Simulation summary

r2SCAN+rVV10 predicts that polar orthorhombic (Pca21) HfO2 with La on 6.25% of the cation sites and compensating vacancies on 1.56% of the O sites, with the dopants filling adjacent cation planes in turn, normal to the polar phase's b axis (stress-free, Hf30La2O63 cell) has an average Bader charge of La of 2.14 e, an average Bader charge of Hf of 2.73 e and an average Bader charge of O of -1.36 e.